First-principles data

compound	system	functional	remark	lowest-formation-energy charge state with the Fermi level at the valence band edge of 4H-SiC [e]	thermodynamically stable charge state with the Fermi level at the 4H-SiC CBM [e]
interstitial O near the interfaces of SiO2 on 4H-SiC(0001) and (000-1)	interface 1, SiO2 against the Si face ((0001)) of 4H-SiC, 7.2 Å into the 4H-SiC, bonded to 1 C and 2 Si when charged +2, to 4 Si when charged -2	HISS	one site in one model; shallow levels aren't counted; its depth differs with its charge	1	-2